Simulation summary

| Formula | Symmetry | Case | Theory | Calculated HOMO-LUMO gap [eV] |
|---|---|---|---|---|
| GeSi5 | C2/m | neutral interstitial Li atom, 36-atom cell | GFN1-xTB (tight binding) | 0.000 |